Compound	Symmetry	Case	Functional	Result
MoS2 (molybdenum(IV) sulfide)	-	2D slab, 180°-twisted bilayer, S-on-Mo stacking	rSCAN	electron affinity 4.34 eV
magnesium cadmium arsenide Mg2CdAs2	P-4m2	-	PBE+D3	volume 21.9 Å³/atom